DFT results

Within HSE06 hybrid DFT, a C atom (bonded to 4 Si at 1.86 to 1.90 Å; 0.7 Å into the 4H-SiC from the interface at the C face (000-1) of 4H-SiC) in a stack of SiO$_2$ on the {0001} faces of 4H-SiC (remark: one small model of the interface) is found to have a net charge on C from ground-state IAO population analysis of -1.12 e.